| Crystal | Symmetry | System | Theory | Isotropic component of the boron-11 hyperfine interaction [MHz] | A_dip(¹¹B) (A∥ = A_iso + 2A_dip) [MHz] | ¹¹B quadrupolar coupling constant CQ [MHz] | Voronoi spin population of the atom [electrons] |
|---|---|---|---|---|---|---|---|
| h-BN | P63/mmc | Al on B's site next to B on N's site, at the measured lattice, charge +3, spin 1/2, about Cs symmetry, nucleus: B with 3 N at 1.42 to 1.51 Å, 2.55 Å from the atom with the most spin, mean of 2 alike | DD-PBE0 on HSE06 geometries | 17.8 | 1.82 | 3.68 | 0.015 |